DFT results

Q: What does DFT-PBEsol give for BaMgPdSr (space group R3m) (remark: doubtful)?
A: The avg. Fermi velocity vF is 2.934 10⁵ m/s.

Task: estimate the DFT-PBEsol result for Ba2GaPt (space group R3m) (remark: doubtful).
Answer: avg. Fermi velocity vF 2.581 10⁵ m/s